- tetragonal ordered BaIn2.5Al1.5 (space group P-4m2), +1.5% biaxial strain parallel to (001): r2SCAN meta-GGA E_strain 2.771 meV/atom, direction-averaged in-plane stress σip (positive for tension) 1.063 GPa
- tetragonal CaCuZn2Se4 (space group I-42m), +2.4% axial strain in the [110] direction: DFT (PBEsol) E_strain 0.822 meV/atom, tension-positive uniaxial stress 0.432 GPa
- paramelaconite (Cu4O3), -2.4% biaxial strain parallel to (110): CHGNet 0.3.0 (machine-learned potential) E_strain 2.674 meV/atom, direction-averaged in-plane stress σip (positive for tension) -1.378 GPa
- triclinic Ga2TeSe2 (space group P1), -2.4% biaxial strain parallel to (001): SevenNet-l3i5+D3(BJ) (machine-learned potential) E_strain 7.973 meV/atom, direction-averaged in-plane stress σip (positive for tension) -2.090 GPa
- trigonal InBPSb (space group P3m1), uniaxially strained by -3.6% along [1-100], zero transverse strain: DFT (PBEsol) E_strain 13.15 meV/atom, tension-positive uniaxial stress -5.417 GPa
- orthorhombic Ba2Ru2AsPF2 (space group Imma), shear strain of +3% between the [100] and [001] directions: r2SCAN meta-GGA E_strain 2.158 meV/atom, τ 1.154 GPa
- tetragonal In6GaBi (space group P4/mmm), -3% biaxial strain parallel to (100): DFT (PBEsol) (remark: doubtful) E_strain 4.568 meV/atom
- rhombohedral nickel monoxide (space group R-3m), -0.75% axial strain in the [1-100] direction: rigid-ion Morse (force field) E_strain 0.493 meV/atom, tension-positive uniaxial stress -2.257 GPa
- rhombohedral LaPdCuZn (space group R3m), -1% biaxial strain parallel to (0001): PET-OMat-S (machine-learned potential) E_strain 1.683 meV/atom, direction-averaged in-plane stress σip (positive for tension) -1.366 GPa
- monoclinic ordered Pb2CdTe0.5S0.5Se2 (space group C2), -0.8% biaxial strain parallel to (100): r2SCAN meta-GGA E_strain 0.922 meV/atom, direction-averaged in-plane stress σip (positive for tension) -0.606 GPa
- YScN2 (space group C2), -1% biaxial strain in the (010) plane: r2SCAN meta-GGA E_strain 3.708 meV/atom, direction-averaged in-plane stress σip (positive for tension) -4.338 GPa
- cubic Mg2GeSe4 (space group Fd-3m), -0.75% biaxial strain parallel to (001): HSE06 hybrid DFT E_strain 0.567 meV/atom, direction-averaged in-plane stress σip (positive for tension) -0.560 GPa